Computed values

[DFT-HSE06] TaRh₂ in P6₃/mmc: cell volume per atom = 15 Å^3/atom